First-principles data

Calculations on Co21Pd6Au [P4/mmm] with DFT-PBE yield a volume of 12 Å³/atom. With rigid-ion Morse (force field), we obtain for Sn2GeSiO8 [P2/m] (+2.25% biaxial strain parallel to (001)) a volume of 11 Å³/atom.